First-principles data

rVV10 predicts that BaCuAg [No. 38] (remark: doubtful: it includes the strain energy of another functional's geometry) has a formation energy referenced to the P6/mmm phases of BaAg2 and BaCu2 of 14.41 meV atom⁻¹.